[r²SCAN] CoCu2In3 (space group Cmmm, orthorhombic): net magnetization = 0.00 μB per atom
[r2SCAN+rVV10] CdAlSbTe (010) surface (space group Pmn21, orthorhombic): VBM depth below vacuum = 5.00 eV
[r²SCAN] Li3Mn3O8 (space group R-3m, rhombohedral): crystal density = 3.93 g/cc, cohesive energy of the solid = 4.69 eV/atom, N(E_F) = 0.415 per eV per atom
[r²SCAN] AlSi2C2N (space group Cmc21, orthorhombic): formation energy = -0.66 eV/atom
[the study of doping limits (r2SCAN+rVV10, against HSE06's band edges)] Tl2Sr3O4 (space group P-3m1, trigonal): p-type doping limit relative to the valence band maximum = 0.70 eV, depth of the n-type pinning level below the bottom of the conduction band = 0.22 eV, minimum of the electron and hole doping limits = 0.22 eV
[LDA] Ni3In2Sb (space group Immm, orthorhombic): net magnetization = 0.00 μB per atom
[PBEsol] LiPt2Be (space group Fm-3m, cubic): computed band-gap energy = 0.00 eV
[r²SCAN] orthorhombic BaGeO3: self-trapped hole (STH) binding energy = 0.88 eV, self-trapped hole level depth = 2.21 eV